| Compound | Symmetry | System | Theory | Work function [eV] |
|---|---|---|---|---|
| YWC2 | Pnma | (1 1 0)-oriented surface, 4.3 Å thick | mTASK | 2.96 |
| HfB12 | Fm-3m | (0 0 1)-oriented surface, 3.7 Å thick | r2SCAN+rVV10 | 6.10 |
| WPt4Cu3 | I4/mmm | (1 0 0)-oriented surface, 3.9 Å thick | BEEF-vdW | 5.31 |
| Li2RuBr6 | P-31m | isolated sheet, layer count 2 | rVV10 | 6.40 |
| MoPd3 | R-3m | (11-20)-oriented surface, 8.2 Å thick | vdW-DF-cx | 4.54 |
| Ti3TaIn2 | P4/mmm | (110) surface, 7.0 Å film | WC | 4.35 |
| SrMgZn | - | (001) slab, ~8 Å thick, indexed on the ordered crystal's axes | r2SCAN | 2.31 |
| Pd6AuIn5 | Immm | (0 0 1)-oriented surface, 13.6 Å thick | r2SCAN | 4.54 |